Task: estimate the r2SCAN result for P substituting for N (site 4 of 4) in In5GaN6 [R3] (1 in 12).
Answer: substitutional energy 0.70 eV

Q: What does PBEsol give for a neutral vacancy on the silver sublattice (site 1 of 4) in Ag₅Al₃ [P4̄m2] (Ag-rich limit, 32-atom supercell)?
A: The defect formation energy is 0.78 eV.

Q: What does v2-sregTM give for the (001) surface of Sr5Ca2 [C2/c] (15.9 Å film)?
A: The mean density of states in a window of roughly ±0.2 eV centred on EF is 1.502 states/eV per atom.

Task: estimate the r2SCAN result for the (010) surface of Bi2InO4F [C2/m] (6.8 Å film).
Answer: specific surface energy 0.79 J/m2

Task: estimate the r2SCAN result for V substituting for Cu in chalcostibite CuSbS2 [Pnma] (1 in 8).
Answer: total magnetization of the cell 2.083 μB and maximum local spin moment 1.980 μB

Task: estimate the HSE06 result for rubidium substituting for barium in Ba₂TlNbO₆ [R3̄] (1 of 8 replaced) (remark: doubtful).
Answer: total magnetization of the cell 1 μB

Q: What does BLYP give for HfTiMoPd [P4mm] (remark: doubtful: it includes the strain energy of another functional's geometry)?
A: The heat of formation is -0.43 eV atom⁻¹.

Task: estimate the PBEsol result for a neutral Pt-on-Ge antisite (3-fold site) in La3Pt2Pd2Ge4 [Immm] (33-atom cell, from the pure elements).
Answer: defect formation energy 0.25 eV

Task: estimate the HSE12s result for KCuTe(112̄0) surface [P6₃/mmc] (thickness t = 4.4 Å).
Answer: ionization energy 4.69 eV

Q: What does PBEsol give for SrAl₂Ge₂O₈ [P3̄] (remark: without LO-TO splitting)?
A: The highest Γ-point phonon frequency is 1054 1/cm.

Task: estimate the r2SCAN result for a (110)-oriented film of SrMnZrN₃ (film thickness ~9 Å, plane indexed on the ordered lattice, Ca replacing the outermost Sr atoms).
Answer: net magnetic moment μ 0.39 Bohr magnetons per atom

Task: estimate the LDA result for Ta₁₀W(001) surface [C2/m] (thickness t = 18.5 Å).
Answer: mean density of states in a window of roughly ±0.2 eV centred on EF 1.253 states/eV per atom

Q: What does v2-sregTM give for the (001) surface of NbIr2 [I41/amd] (6.0 Å film)?
A: The workfunction is 4.96 eV.

Task: estimate the PET-OMat-S (machine-learned potential) result for MnFe₄Ni₅ [P4/m].
Answer: heat of formation -0.05 eV atom⁻¹

Q: What does HSE06 give for a neutral phosphorus-on-gallium antisite (site 2 of 3) in Ga₃Al₄P₆As [Cm] (28-atom supercell)?
A: The computed largest spacing between adjacent energy levels near the Fermi level is 1.081 eV and the computed energy separation between the highest filled and lowest empty states is 0.278 eV.

Task: estimate the HSE12s result for cobalt substituting for rhodium in YRhAl₄Ge₂ [R3̄m] (1 of 4 replaced).
Answer: mean density of states in a window of roughly ±0.4 eV centred on EF 0.222 states/eV per atom

Q: What does r2SCAN give for chlorine substituting for oxygen (site 6 of 8) in Hf₂WTiO₈ [Pm] (1 of 16 replaced)?
A: The lattice parameter along the a axis is 4.828 Å, the b-axis lattice constant is 3.193 Å, the c lattice constant is 9.616 Å, the average distance from the dopant site to its 3 nearest neighbors is 2.415 Å and the relative variation of the volume per atom is 4.559 %.

Task: estimate the PET-OMat-S+D3(BJ) (machine-learned potential) result for arsenopyrite-type rhodium diantimonide(001) surface (thickness t = 12.0 Å).
Answer: specific surface energy 1.25 J/m2

Task: estimate the r²SCAN+D3(BJ)-ATM result for mercury substituting for cadmium (site 2 of 2) in Cd₂GeSiP₄ [I4̄] (1 of 10 replaced).
Answer: computed largest spacing between adjacent energy levels near the Fermi level 1.612 eV and computed energy separation between the highest filled and lowest empty states 1.612 eV

Q: What does MACE-MPA-0 (machine-learned potential) give for MgPt₄Pd₄ [I4/mmm]?
A: The bulk modulus K is 177 GPa.

Q: What does LDA give for ScInAl₂N₄(112̄0) surface [P3m1] (thickness t = 5.0 Å)?
A: The ionization energy is 4.87 eV.

Task: estimate the r2SCAN result for the (001) surface of Li4SeO5 [C2/c] (11.6 Å film).
Answer: ionization energy 5.71 eV

Task: estimate the r²SCAN+SOC result for TaRuSi(010) surface [P2₁/m] (thickness t = 7.4 Å) (remark: doubtful: it includes the strain energy of another functional's geometry).
Answer: specific surface energy 2.90 J/m2

Q: What does r2SCAN give for TiRh₂Al₃ [P4/mmm]?
A: The cell volume per atom is 14.2 Å3/atom.